Calculated properties

At the GGA-PBEsol level, the band of the Si-O stretch of O bonded to Si and three W (mixed with the symmetric W-O stretch of O bonded to Si and three W; one mode per cell) at the reacting site after the step SiMe3(NMe2) → SiMe3* + NMe2* on W(110) with O occupying threefold hollows at half-monolayer coverage, (2×1) (cell covering 1.1 square nanometres) (remark: not checked against measurements; the product may have lower forms) shows an integrated IR absorption intensity per cell, polarised along the surface normal of 76 km/mol. According to RPBE on r2SCAN geometries, Na at the Si position (Na_Si) in Mo3Si (trimolybdenum silicide) (Pm-3n, no. 223) (chemical potentials bounded by the elemental phases or spontaneous vacancy formation, competing compounds not considered) (remark: not checked against measurements) has a heat of solution of bulk sodium at the Mo-rich limit of 3.54 eV and a heat of solution of bulk sodium at the Si-rich limit of 4.76 eV. According to optB88-vdW//rev-vdW-DF2, SiFI adsorbed on Mo/Si-terminated tetragonal MoSi2(110) (remark: the same calculation in rev-vdW-DF2 missed its lab check; some starts fell apart, so it may be short-lived) has a formation energy relative to HF(g), SiH4(g), HI(g) and H2(g) of -3.22 eV. At the ωB97M-V/C-PCM//B3LYP-D4 level, the aqueous GeH2(SiH3)-SiH3 + F⁻ reaction (Ge–Si cleavage, SiGe cluster model) (4 extra explicit H2O, [etchant] = 1 M, direct, adduct-free alternative to the lowest pathway found) (remark: this method missed its lab check; rough, as a constrained structure stands in for a saddle; ωB97M-V's barriers for Ge and SiGe are far above those from measured etch rates) shows a ΔG‡ at 25 °C (maximum rise in G from the reactants or any prior minimum) of 171.0 kJ/mol. According to HSE06 on r2SCAN geometries, GaN:Bi (P63mc, [Bi] = 1.2×10²¹ cm⁻³, 2.78% of N sites) (non-SOC calculation, ordered array of neutral impurities, host at its undoped r2SCAN lattice constants) (remark: not checked against measurements) has a calculated mean energy of the second-lowest Bi p level in the gap (above the valence band edge) of 1.59 eV, a calculated bottom of the second-lowest Bi p level in the gap (above the valence band edge) of 1.51 eV, a calculated top of the second-lowest Bi p level in the gap (above the valence band edge) of 1.72 eV, a filling of the second-lowest Bi p level in the gap of 100 % and a share on Bi of the second-lowest Bi p level in the gap of 35 %. At the PBEsol on HSE06 geometries level, Mg on Al's site next to a vacancy of N in wurtzite AlN (P63mc) (charge -1, spin 1/2, about Cs symmetry, nucleus: Al with 3 N at 1.90 Å, with the most spin) (remark: the sign means little, as η is near 1) shows an e²qQ/h of ²⁷Al of 3.58 MHz. At the r²SCAN level, Zr migration by the vacancy mechanism in HfN (Fm-3m) (on Hf's site, paired with a vacancy of Hf) shows a QTAIM charge of Zr in the ground-state configuration of 1.86 e, a local magnetic moment on Zr in the most stable configuration of 0 Bohr magnetons, a ΔV_rel (ground state) of -1.9 Å³ and a nearest zirconium-nitrogen separation in the lowest-energy state of 2.29 Å. According to ωB97M-V/C-PCM//B3LYP-D4 with no outer waters, coordination of the C2H3O2⁻ anion to [Fe(C2H3O2)2(H2O)4]⁺ in water to yield neutral [Fe(C2H3O2)3(H2O)3] and release one H2O (ligand, in any protonation state: acetate) (remark: the same calculation in ωB97M-V/SMD missed its lab check) has a log10 of the stability constant at 25 °C of 14.9. At the binary-encounter-Bethe (BEB) theory on G0W0 levels//ωB97X-D3(BJ) level, gaseous Sb(OMe) (name: methoxoantimony) (remark: not checked against measurements) shows a ⟨σ_ion v⟩ for Maxwellian electrons at kT_e = 2 eV of 6.4e-16 m³/s, a ⟨σ_ion v⟩ for Maxwellian electrons at kT_e = 3 eV of 3.8e-15 m³/s, a ⟨σ_ion v⟩ for Maxwellian electrons at kT_e = 5 eV of 1.9e-14 m³/s and a ⟨σ_ion v⟩ for Maxwellian electrons at kT_e = 10 eV of 8e-14 m³/s. At the r²SCAN level, the vacancy–N complex (V_Cu–N_i) in AlCu (C2/m, no. 12) (V_Cu on Wyckoff 4i with nearest neighbor Al at 2.49 Å, β = 125°) (remark: not checked against measurements; a lower pair with a displaced host atom isn't counted) shows an E_f − E_f,min for N sites, Cu-rich limit bounded by zero native defect formation energy of 0.68 eV, an E_f − E_f,min for N sites, Al-rich limit bounded by zero native defect formation energy of 0.68 eV and an E_f − E_f,min for N sites at mid-range chemical potentials of 0.68 eV. According to DD-r2SCAN, the H–vacancy complex (H_i–V_O) in ordered Hf0.5Zr0.5O2 (Pc, no. 7) (O position, neighbour shell 2 Hf + 1 Zr averaging 2.11 Å, spin moment 0 μB at q = +3, 1 μB at q = +2) (remark: one charge is never the lowest (negative U); the pair isn't bound at some charges; such barriers missed their lab check, and real ones can be far lower) has a Marcus barrier for electron capture in charge state +3 of 0.22 eV. According to optB88-vdW, BN (P63/mmc) (layered hexagonal structure, in tension along [2-1-10], other stresses relaxed) has a Cauchy stress at 15% tensile strain of 84.3 GPa, a Cauchy stress at 17.5% tensile strain of 91.5 GPa, a Cauchy stress at 20% tensile strain of 97.0 GPa and a Cauchy stress at 22.5% tensile strain of 101.1 GPa. According to HSE, a substitutional Ni impurity (Ni_Si) in diamond cubic silicon (remark: unreliable, as a larger cell changes the relaxation energy greatly; this method missed its lab check on levels) has an E_rel (h⁺ capture at q = -1) of 0.19 eV. According to DD-PBE0 on HSE06 geometries, Na on In's site in zinc-blende InP (F-43m) (charge -1, spin 1/2, about C3v symmetry, nucleus: In with 4 P at 2.55 to 2.56 Å, 6.18 Å from the atom with the most spin, mean of 3 alike) has a spin-up minus spin-down electron count in the atom's Voronoi cell of 0.006 electrons. At the ωB97M-V//r2SCAN+rVV10 level, the reaction O-Ni(C5H5)* + H2 → O-NiH* + CpH (co-reactant's ligand exchange; following O-H* + NiCp2 → O-Ni(C5H5)* + CpH; the grafted Ni is bonded to one O of the surface) on alpha-cristobalite SiO2 (101) surface, single silanol coverage 4.9 /nm² (cell cross-section 1.63 nm² parallel to the surface) (remark: r2SCAN+rVV10 missed its lab check on barriers; a spin crossing wasn't calculated) shows a barrier height referenced to the adsorbed state of 1.34 eV, a TS energy vs. separated reactants of 1.24 eV, a ΔE‡_rev (adsorbed products) of 0.85 eV and an overall activation energy, largest rise from any state to a later one, with desorption included of 1.47 eV. At the r2SCAN with HSE06 band edges level, Ta at the Al position (Ta_Al) in ordered In0.25Al0.75P (P-43m, no. 215) (ordered alloy, elemental reference states for all atomic chemical potentials) (remark: not checked against measurements) shows a defect formation energy at mid-gap of 2.29 eV and a stable charge state q at midgap EF of 1 e. At the rev-vdW-DF2 level, Al(C2H5)3_ad → Al(C2H5)2_ad + C2H5_ad on Cl-precovered Al3Ti(110) (Al-term., 10.0 Cl_ad/nm²) (1.4 nm² of surface per periodic cell) (remark: this method missed its lab check on clean surfaces' barriers; the surface itself rearranges; the layer has a lower arrangement that the search missed; may include a further rebuilding of the surface; no saddle was found on the path) shows a maximum energy along the proposed reaction path, relative to the adsorbed reactant of 0.68 eV. At the HSE level, the N–C complex (N_O–C_N) in Si2N2O (disilicon dinitride oxide) (Cmc21, no. 36) (charge-state-specific ground-state geometry) (remark: the supercell may bias an open shell's anisotropy; not checked against measurements) shows a ΔEf (q = -1, EF = E_VBM) at a hydrostatic volume change ΔV/V0 = -1.5% of 121 meV, a ΔEf (q = -1, EF = E_VBM) at a hydrostatic volume change ΔV/V0 = +1.5% of -120 meV, a formation enthalpy change of the defect in charge state -1 with -2% equibiaxial strain in the (001) plane, Fermi energy at the valence-band edge of 286 meV, a formation enthalpy change of the defect in charge state -1 with +2% equibiaxial strain in the (001) plane, Fermi energy at the valence-band edge of -289 meV, a formation energy change ΔE_form at the VBM for defect charge -1 (uniaxial stress ∥ [100], -1% strain) of 76 meV and a formation energy change ΔE_form at the VBM for defect charge -1 (uniaxial stress ∥ [100], +1% strain) of -84 meV. At the harmonic transition-state theory on r2SCAN+rVV10//rev-vdW-DF2 level, H abstraction from CH3CH2I* forming CH2CH2I* and H* on Ir(111) functionalized with 3.1 acac per nm² (1.61 nm² cell, acac: acetylacetonate) (remark: the same calculation in rev-vdW-DF2 missed its lab check on clean surfaces' barriers; the layer rearranges into a higher form than its reference, and a lower one may exist; an adsorbed state may be short-lived; the layer rearranges into a lower form than its reference; the layer has a lower arrangement that the search missed; the barrier may be too high, as the path starts above the reactants' lowest state; the search may have missed a lower arrangement of the layer) shows a log10 of the reverse rate constant in s⁻¹ at 300 °C, per site at unit coverages of 0.3. At the HSE06 ΔSCF on r2SCAN+rVV10 geometries level, an O atom (in C12H10Co2O6; bonded to C, and to Hf of the surface; O-C 1.17 Å, O-surface Hf 2.55 Å; one of 2 alike) of reacted dicobalt hexacarbonyl tert-butylacetylene (rearranged) on bare monoclinic HfO2(-111) (coverage 0.76 per nm²) (remark: not checked against measurements; other products may be lower; less sure, as electrons probably drifted into a level that the hole pulls down) shows a core-level O 1s binding-energy shift (relative to O bonded to C in gaseous CCTBA) of -0.69 eV. At the transition-state theory with Eckart tunneling on ωB97M-V//ωB97X-D3(BJ) level, the oxidative addition reaction Pt(CH3)2(CO) + HBr → PtH(CH3)2Br(CO) in the gas phase (remark: this method missed its lab check on rates; part of the path wasn't followed, so the barrier may be higher; overstated, as the saddle lies below the reactants; may be far slower at low pressure) shows a log10 P_rxn (per collision, T = 100 °C, high-pressure limit) of -0.4, a log10 P_rxn (per collision, T = 200 °C, high-pressure limit) of -1.0, a log10 P_rxn (per collision, T = 300 °C, high-pressure limit) of -1.5 and a log10 P_rxn (per collision, T = 400 °C, high-pressure limit) of -1.8. At the GGA-PBEsol level, Ta at an interstitial site (Ta_i) in fluorite calcium fluoride (in the lowest-energy configuration along its migration path) (remark: not checked against measurements) shows a relaxation volume in charge state +2 with the Fermi level at the valence band maximum of 20.6 Å³ and a relaxation volume of the defect with charge +2, electron chemical potential at the CBM of 42.3 Å³. According to r2SCAN+rVV10, the band of the scissor of SiH2 bonded to two O (mixed with the Si-O stretch of O bonded to Ga and Si; one mode per cell) at the reacting site after the step O-SiH3* + H2O → O-SiH2(OH)* + H2 (earlier: SiH3(NiPr2) binds at O-H and loses NiPr2 as HNiPr2) on amorphous InGaZnO4 with a surface OH density of 6.9 nm⁻² (cell covering 1.2 square nanometres) (remark: one small patch, and a learned potential made the glass; the product may have lower forms) has a fraction of the band's vibrational character from the assigned motion of 57 %. According to r²SCAN, Pb-doped 4H-SiC (P6₃mc, 3.0×10²¹ cm⁻³, 6.25% of Si sites substituted) (periodic array of neutral dopants, hexagonal site next to 4 C, undoped r2SCAN lattice, site symmetry 3m) (remark: not checked against measurements; another form is close in energy, and other methods may prefer it) has a relative c-axis expansion expected on cell optimization of 1.411 %, a strain normal to the c axis if the cell were allowed to relax of 1.308 %, a Δa/a per unit doping concentration of 4.44 Å³ and a calculated energy gap change attributable purely to doping-induced lattice strain of -0.003 eV. According to harmonic transition-state theory on RPBE//rev-vdW-DF2, the reaction RuCl2(CO)3* → RuCl2(CO)2* + CO* on Ru(0001) precovered with 7.9 CO per nm² (1.02 nm² cell) (remark: may be too fast, as any rise to the separated fragments isn't counted) has a decadic logarithm of the reactive sticking coefficient at 300 °C in the absence of blocking by the layer of -25.8. At the PBE0-D3(BJ)/SMD//B3LYP-D4 level, the aqueous cleavage of the Si-O bond of Si(OH)-O at a corner of the cube Si8O12, whose other corners bear H (a cluster model of SiO2) by HF2⁻ (extra explicit waters: 3, etchant: 1 M, mechanism: associative) (remark: this method missed its lab check) shows a complexation free energy at 25 °C (reactant complex minus separated reactants) of 15.5 kJ/mol, an activation free energy from the separated reactants to the first transition state (Si–F bond formation) at 25 °C of 57.1 kJ/mol, a free energy of the adduct intermediate relative to the isolated reactants at 25 °C of 41.4 kJ/mol, a G(TS2) − G(separated reactants) for Si–O bond breaking with H transfer at 25 °C of 59.7 kJ/mol and a G(product complex) − G(separated reactants) at 25 °C of 9.4 kJ/mol. At the r²SCAN level, diffusion of the Ti self-interstitial along the Σ3 (111)[1-10] symmetric tilt grain boundary in rock-salt TiN (remark: not checked against measurements) shows a point-defect segregation energy from bulk TiN (negative if exothermic) of -1.66 eV. At the non-spin-polarized r2SCAN+rVV10//rev-vdW-DF2 level, the reaction AlH3* + CuCl* → AlH3Cl* + Cu* on θ-CuAl2(101) (remark: the same calculation in rev-vdW-DF2 missed its lab check; these minima needn't be the lowest) shows an ETS − E_min, with min the local minimum just before the transition state of 0.255 eV and a reverse reaction barrier, Eb,rev, from the minimum reached by downhill relaxation from the TS to the product side of 0.005 eV. According to harmonic transition-state theory on rev-vdW-DF2, the reaction Ru(Cp)* → Ru* + (Cp)* on Al/Ru-terminated RuAl(110) (remark: this method missed its lab check on barriers; a much lower path may exist; DFT didn't follow the whole path) has a log10 kf(200 °C) in s⁻¹ of -2.9, a log10 kf(300 °C) in s⁻¹ of -0.3, a log10 kf(400 °C) in s⁻¹ of 1.6 and a log10 of the reverse rate constant in s⁻¹ at 300 °C, per site at unit coverages of 7.7. At the optB88-vdW//rev-vdW-DF2 level, RhH(CO)4* → RhH(CO)3* + CO* on NH-precovered Rh(111) (6.0 NH/nm²) (1.01 nm² of surface per periodic cell) (remark: the same calculation in rev-vdW-DF2 missed its lab check on clean surfaces' barriers; a bond is so stretched that an adsorbate may be little more than its pieces; the layer rearranges into a higher form than its reference, and a lower one may exist; an adsorbed state may be short-lived; it may split as it lands; no saddle, as the path falls straight to the products) shows a maximum energy along the proposed reaction path, relative to the adsorbed reactant of 0.01 eV. At the r²SCAN level, a Zn atom (bonded to 3 O; to 4 O without the defect; 2.63 Å from the defect) at an O vacancy (charge +2; the missing O was bonded to 1 Ga and 3 Zn; nearest metals Zn at 2.4 Å, Zn at 2.5 Å, Zn at 2.6 Å, Ga at 2.7 Å and In at 3.1 Å) in amorphous In-Ga-Zn-O (In:Ga:Zn = 3:2:1) (remark: not checked against measurements; a learned potential made the glass; without the cell's charged background, about 0.2 eV higher per unit of positive charge; with the core hole its sign may differ) shows an initial-state Zn 1s core-level shift (CLS) from the mean Zn binding energy in the defect-free film of 0.44 eV and an initial-state Zn 1s core-level binding energy shift relative to the same atom in the defect-free structure of 0.77 eV. At the r2SCAN-D4//ωB97X-D3(BJ) level, the gas-phase dissociative ionization e⁻ + Hf(SMe)4 → Hf(SMe)3 + SMe⁺ (rearranged) + 2 e⁻ (remark: not checked against measurements) shows a 0 K thermochemical threshold energy of 11.87 eV.